First-principles data

formula & symmetry & functional & volumetric mass density [g/cm^3] & mean distance to the closest neighbouring atom [Å] & cell parameter a [Å] & b lattice parameter [Å] & c [Å] & mean Hf-site bond distance (CN = 6) [Å] \\
\hline
Sn2HfSiO8 & Cmm2, orthorhombic & r2SCAN & 7.167 & 1.905 & 6.546 & 6.570 & 6.164 & 2.067 \\